First-principles data

At the PBEsol on r²SCAN+rVV10 geometries level, an orthorhombic (Pca2_1) Hf0.5Zr0.5O2(001) ferroelectric capacitor with O-terminated RuO2(100) electrodes at zero bias (8 cation planes thick, ordered alloy, rutile RuO2 strained to fit the film, abrupt single-domain model, polarization counted from cubic fluorite, with 1/2 O removed for each outermost cation at its top interface, polarized toward the top interface, polarity named as it started) (remark: not checked against measurements; the film didn't stay uniform, so its phase and any polarization are only the starting ones; the relaxation didn't fully converge; an electrode reconstructed; an energy is sensitive to spin; the reference film became distorted at an interface; includes any change in the interface's reconstruction) shows an energy of the oxygen-poor interface relative to the stoichiometric one (uncorrected, chemical potential set by O2 at 0 K) of 3.17 eV per O removed.